Q: What does r2SCAN meta-GGA give for a Ga atom (bonded to 4 O; 3.88 Å from the defect) at an O vacancy (charge +2; the missing O was bonded to 1 Ga and 3 Zn; nearest metals Ga at 2.5 Å, Zn at 2.6 Å, Zn at 2.7 Å, Zn at 2.8 Å and Ga at 3.6 Å) in amorphous oxide of Ga and Zn in the atomic ratio 1:1 (remark: such values missed their lab check; a learned potential made the glass; includes a lasting rearrangement of the glass)?
A: The C_Q (e²qQ/h) of ⁷¹Ga is 19.2 MHz and the quadrupole asymmetry parameter η is 0.05.

Task: estimate the r2SCAN meta-GGA result for a Ga atom (bonded to 5 O; 2.66 Å from the defect) at interstitial H (charge -1; as a hydroxyl; nearest metals Ga at 2.2 Å, Ga at 2.7 Å, Ga at 3.0 Å, Ga at 3.2 Å and Ga at 3.3 Å) in Ga$_{2}$O$_{3}$ in the amorphous state (remark: such values missed their lab check; a learned potential made the glass; metals trap two of the electrons, and in HSE06 such forms are almost never as stable as charge +1; includes a lasting rearrangement of the glass).
Answer: C_Q (e²qQ/h) of ⁷¹Ga 17.1 MHz and quadrupole asymmetry parameter η 0.40

Q: What does LAK on r2SCAN geometries give for a Ga atom (bonded to 4 O; 2.90 Å from the defect) at an O vacancy (charge 0; the missing O was bonded to 2 Ga and 2 Zn; nearest metals Ga at 1.2 Å, Zn at 1.8 Å, Zn at 1.9 Å, Ga at 2.6 Å and Ga at 2.9 Å) in low-density non-crystalline InGaZnO$_{4}$ (mass density 5.53 g/cm³) (remark: such values missed their lab check; a learned potential made the glass)?
A: The C_Q (e²qQ/h) of ⁷¹Ga is -20.7 MHz.

Q: What does LAK on r2SCAN geometries give for a Ga atom (bonded to 4 O; 3.37 Å from the defect) at an O vacancy holding one H (charge -1; as H on metal; the missing O was bonded to 1 Ga and 3 Zn; nearest metals Ga at 1.6 Å, Zn at 1.6 Å, Ga at 2.0 Å, Ga at 3.2 Å and Ga at 3.3 Å) in a-InGaZnO (In:Ga:Zn = 1:3:2) (remark: such values missed their lab check; a learned potential made the glass; it may ionize in a larger cell; metals trap two of the electrons, and in HSE06 such forms are almost never as stable as charge +1)?
A: The C_Q (e²qQ/h) of ⁷¹Ga is -11.8 MHz.